Simulation summary

Calculations on Ni4CdZnO8 [I-4m2] with CHGNet 0.3.0 (machine-learned potential) (remark: doubtful: the cell and its end members may not have kept one structure) yield a formation energy referenced to the I41/amd phases of CdNi2O4 and ZnNi2O4 of 3.935 meV atom⁻¹.